Calculated properties

Within r²SCAN+rVV10, a surface O atom (bonded to Hf, and to Hf of the adsorbate; accepting an H bond from O; 0.1 Å above the adsorbate-free surface's top heavy atom) beside reacted Hf(NMe2)4 (split into C6H18HfN3 (on Hf and O) and C2H7N (with H from the slab, with no bond to the surface)) on monoclinic HfO2(-111) hydroxylated to 2.3 bridged and 2.3 terminal OH groups/nm² (coverage 0.76 per nm²) (remark: other products may be lower) is found to have an O–Hf bond length of 2.08 Å, an O–Hf(ads) bond length of 1.92 Å and a H···A hydrogen-bond length (accepted from O) of 1.89 Å.